VZnAgO$_{4}$ (I$\bar{4}$, no. 82) by r2SCAN → wavenumber of the most intense infrared band 788 1/cm, integrated IR intensity (strongest peak) 2258 km/mol, summed IR intensity ΣI_IR 4850 km/mol, highest polar LO phonon frequency 897 1/cm
Sr3Be2O5 (P21/c), electrons by HSE06 with spin–orbit coupling → thermoelectric power (TEP) at 300 K with doping of 1e+18 per cubic centimetre -387 uV/K, thermoelectric power (TEP) at 300 K with doping of 1e+19 per cubic centimetre -198 uV/K, thermoelectric power (TEP) at 300 K with doping of 1e+20 per cubic centimetre -61 uV/K